1. CuSbSCl2 (space group Cmc2_1): HSE06+D3 calculated least direct gap 1.65 eV, density 4.58 g/cm³, energy above competing phases 26 meV/atom
2. Pt2HfO6 (space group P-31m): HSE06 calculated least direct gap 3.43 eV
3. C4O2S4 (space group P2_1/c): r2SCAN+D4 calculated least direct gap 2.59 eV
4. PtNiCs4As4 (space group C2/m): HSE06 calculated least direct gap 1.76 eV
5. CrSF (space group Pmmn): r2SCAN+rVV10 calculated least direct gap 0.98 eV
6. BiSrNa (space group P-62m): HSE06 calculated least direct gap 0.80 eV, calculated band gap with spin-orbit coupling 0.29 eV
7. Li4SbF7 (space group F-43m): HSE06 calculated least direct gap 5.84 eV
8. AlLuF6 (space group R-3): r2SCAN0 calculated least direct gap 10.97 eV, density 4.56 g/cm³, energy above competing phases 28 meV/atom
9. LiRbF2 (space group C2/c): HSE06 calculated least direct gap 8.57 eV
10. ThCl4 (space group I4_1/a): HSE06 calculated least direct gap 5.40 eV
11. TiCaN2 (space group P4/nmm): HSE06 calculated least direct gap 1.98 eV, density 3.60 g/cm³, energy above competing phases -102 meV/atom
12. NpAlBaN3 (space group Cmcm): r²SCAN calculated least direct gap 0.49 eV
13. PtPbF4 (space group I4/mcm): HSE06 calculated least direct gap 3.67 eV, density 8.15 g/cm³
14. AlYF6 (space group Fm-3m): HSE06 calculated least direct gap 9.56 eV
15. AlZn2CuSe4 (space group I-42m): r2SCANh calculated least direct gap 2.18 eV, density 5.04 g/cm³, energy above competing phases 0 meV/atom
16. BaTiAs2O8 (space group C2/m): r2SCANh calculated least direct gap 4.07 eV, density 4.36 g/cm³, energy above competing phases -24 meV/atom